Calculated properties

| formula | system | functional | surface-normal KE of Ge (t = 158.71 fs) [eV] | surface-normal KE of Ge (t = 201.64 fs) [eV] |
|---|---|---|---|---|
| pristine Ge(100) in the p(2×2) asymmetric-dimer structure | recoil ejection of Ge from the surface, kick 50° from the outward normal at a random open azimuth to the outermost Ge atom with 3 Ge-Ge bonds to the surface, 1.28 nm² cell at 0 K, single trajectory after a 11.08 eV recoil | r2SCAN molecular dynamics | 0.73 | 0.38 |